Compound  Space group  Case  Functional  Result  expt.
Cs2BaSi4  P213, cubic  nonmagnetic calculation  DFT (r2SCAN)  compression modulus 22 GPa  -
MnFe2NiGe2  P-3m1, trigonal  -  DFT (r2SCAN)  modulus of rigidity 60 GPa; Young's modulus 158 GPa  -
Ni3AlSi2  P6/mmm  -  DFT (r2SCAN)  compression modulus 176 GPa  -
BaHgSnTe4  I222, orthorhombic  -  G₀W₀@r2SCAN (with r2SCAN's spin-orbit coupling added)  calculated direct QP gap (G₀W₀+SOC) 1.19 eV; calculated difference between the direct and fundamental band gaps (G0W0+SOC) 0.47 eV  -
Ti4Te5  C2/m  -  r2SCAN+rVV10  atomic volume 24 Å³/atom  -
Ba2PF  C2/c  -  DFT (r2SCAN)  mass density 4.42 g/cc; signed distance to the hull of all other phases (positive above) 72 meV per atom; E_coh 4.36 eV/atom  -
Fe6Si2B (21-30)  P-62m, hexagonal  -  DFT (r2SCAN)  specific surface energy 2.4 J/m2  -
Ti9Mo3Al4  Pm-3m, cubic  -  r2SCAN, harmonic  lowest zone-center optical phonon frequency from r2SCAN (imaginary modes shown as negative) 120 cm⁻¹; r2SCAN wavenumber of the highest optical mode at Γ excluding the non-analytical term 364 cm⁻¹; ω_min at cell-doubling q-points (r2SCAN, negative if imaginary) 86 cm⁻¹; wavenumber of the largest imaginary mode at the r²SCAN level (written as negative, 0 if absent) 0 cm⁻¹; highest lattice vibrational frequency from the r2SCAN meta-GGA 371 cm⁻¹; r²SCAN mean phonon frequency 223 cm⁻¹  -
Be4As2S  I-4m2, tetragonal  -  diffusion Monte Carlo on cohesion (with LDA's fixed nodes)  E_coh (DMC) 3.62 eV/atom  -
YFeC  Pnma, orthorhombic  -  DFT (r2SCAN)  signed distance to the hull of all other phases (positive above) 179 meV per atom; electronic DOS g(E_F) 0.04 per eV per atom  -
FePt2Cu  I4/mmm  (213) surface  DFT (r2SCAN)  work function Φ 4.8 eV  -
Ba5Ti2Re2O13  Cmcm  -  DFT (r2SCAN)  largest atomic magnetic moment 1.26 Bohr magnetons; saturation magnetic polarisation J_s 0.00 T; ferromagnetic stabilization energy relative to the lowest competing magnetic order -156 meV per magnetic atom  -
LiFe2O3  Pnna, orthorhombic  -  r2SCAN+U  largest altermagnetic band splitting 1.29 eV; mean altermagnetic spin-splitting energy ⟨ΔE⟩ 0.385 eV; altermagnetic (AM) stabilisation energy ΔE = min(E_non-AM) − min(E_AM) 14.7 meV per magnetic atom  -
Cs8CrO5(N3)3F  P1, triclinic  -  hybrid DFT (HSE06)  calculated band gap E_g 1.8 eV  -
Cu2MnHfS4  P21/c  -  r2SCAN+rVV10  formation energy -1.0 eV/atom  -
InSnSiN3  Pca21, orthorhombic  -  r2SCAN+rVV10  formation energy -0.5 eV/atom  -
Y3TiO6  Cmmm, orthorhombic  -  r2SCAN+U  magnetic moment 0.0 μB/atom  -
AgCo(SeO3)2  P21/c, monoclinic  -  r2SCAN+U  formation energy -0.9 eV/atom  -
BiRh3S6  C2/m  -  r2SCAN+rVV10  atomic volume 20 Å³/atom  -
Ti3CuC2  P63/mmc, hexagonal  -  DFT (r2SCAN)  formation energy -0.7 eV/atom  -
CrO2  I-42d  -  r2SCAN+U  magnetic moment 0.7 μB/atom  CrO2 (P42/mnm): saturation moment per atom = 0.677 μB
CeScCdH7  Immm  -  r2SCAN+rVV10  mass density 4.93 g/cc; signed distance to the hull of all other phases (positive above) 128 meV per atom; E_coh 3.01 eV/atom  -
CsGa3Te8Cl12  P1, triclinic  -  hybrid DFT (HSE06)  calculated band gap E_g 1.5 eV  -
chalcopyrite zinc tin arsenide  -  -  hybrid DFT (HSE06)  calculated band gap E_g 0.8 eV  band gap = 0.73 eV